Task: estimate the r²SCAN result for tetragonal NbAu intermetallic (P4/mmm).
Answer: interband contribution to ε2 at 3 eV 14 and interband contribution to ε2 at 5 eV 7.6

Task: estimate the r²SCAN result for tetragonal CaMg2Pd2 intermetallic (I4/mmm).
Answer: interband contribution to ε2 at 0.5 eV 49, interband contribution to ε2 at 0.75 eV 29, interband contribution to ε2 at 1 eV 25, interband contribution to ε2 at 1.25 eV 22, interband contribution to ε2 at 1.5 eV 19 and interband contribution to ε2 at 2 eV 9.1

Task: estimate the r²SCAN result for orthorhombic Mg6In5Sn intermetallic (Cmmm).
Answer: interband contribution to ε2 at 0.5 eV 41, interband contribution to ε2 at 0.75 eV 13, interband contribution to ε2 at 1 eV 36, interband contribution to ε2 at 1.25 eV 26, interband contribution to ε2 at 1.5 eV 15 and interband contribution to ε2 at 2 eV 29

Task: estimate the r²SCAN result for orthorhombic Ca2In3Sn3 intermetallic (Pmmm).
Answer: interband contribution to ε2 at 0.5 eV 97, interband contribution to ε2 at 0.75 eV 53, interband contribution to ε2 at 1 eV 39, interband contribution to ε2 at 1.25 eV 32, interband contribution to ε2 at 1.5 eV 26 and interband contribution to ε2 at 2 eV 16

Q: What does r²SCAN give for rhombohedral nickel zinc germanide Ni3Zn3Ge (R-3m)?
A: The interband contribution to ε2 at 3 eV is 5.7 and the interband contribution to ε2 at 5 eV is 8.7.

Q: What does r²SCAN give for cubic ScMgAuAl intermetallic (F-43m)?
A: The interband contribution to ε2 at 3 eV is 18 and the interband contribution to ε2 at 5 eV is 6.5.

Task: estimate the r²SCAN result for tetragonal La3Au2 intermetallic (P4/mbm).
Answer: interband contribution to ε2 at 0.5 eV 105, interband contribution to ε2 at 0.75 eV 77, interband contribution to ε2 at 1 eV 51, interband contribution to ε2 at 1.25 eV 34, interband contribution to ε2 at 1.5 eV 23 and interband contribution to ε2 at 2 eV 14

Q: What does r²SCAN give for rhombohedral Ca3Pt7Zn2 intermetallic (R-3m)?
A: The interband contribution to ε2 at 0.5 eV is 71, the interband contribution to ε2 at 0.75 eV is 55, the interband contribution to ε2 at 1 eV is 35, the interband contribution to ε2 at 1.25 eV is 38, the interband contribution to ε2 at 1.5 eV is 28 and the interband contribution to ε2 at 2 eV is 21.

Task: estimate the r²SCAN result for orthorhombic CaScZn4 intermetallic (Pmmm).
Answer: interband contribution to ε2 at 0.5 eV 78, interband contribution to ε2 at 0.75 eV 53, interband contribution to ε2 at 1 eV 32, interband contribution to ε2 at 1.25 eV 20, interband contribution to ε2 at 1.5 eV 15 and interband contribution to ε2 at 2 eV 12

Q: What does r²SCAN give for hexagonal TiPtGa intermetallic (P6_3/mmc)?
A: The interband contribution to ε2 at 3 eV is 12 and the interband contribution to ε2 at 5 eV is 9.2.

Q: What does r²SCAN give for monoclinic Sr2Ir2Ge2B (C2/m)?
A: The interband contribution to ε2 at 0.5 eV is 18, the interband contribution to ε2 at 0.75 eV is 15, the interband contribution to ε2 at 1 eV is 15, the interband contribution to ε2 at 1.25 eV is 13, the interband contribution to ε2 at 1.5 eV is 17 and the interband contribution to ε2 at 2 eV is 10.

Q: What does r²SCAN give for tetragonal Ag2In intermetallic (I4/mmm)?
A: The interband contribution to ε2 at 3 eV is 9.7 and the interband contribution to ε2 at 5 eV is 2.6.

Q: What does r²SCAN give for La2Pd3Ga4Ge (P-4m2)?
A: The interband contribution to ε2 at 3 eV is 8.9 and the interband contribution to ε2 at 5 eV is 7.4.

Q: What does r²SCAN give for MgPt2Si2 (C2/m)?
A: The interband contribution to ε2 at 3 eV is 13 and the interband contribution to ε2 at 5 eV is 8.5.

Task: estimate the r²SCAN result for ScNiZn4 (Pmma).
Answer: interband contribution to ε2 at 0.5 eV 103, interband contribution to ε2 at 0.75 eV 57, interband contribution to ε2 at 1 eV 39, interband contribution to ε2 at 1.25 eV 26, interband contribution to ε2 at 1.5 eV 18 and interband contribution to ε2 at 2 eV 17

Q: What does r²SCAN give for orthorhombic Ag5Au2Sn intermetallic (Pbam)?
A: The interband contribution to ε2 at 3 eV is 4.2 and the interband contribution to ε2 at 5 eV is 4.2.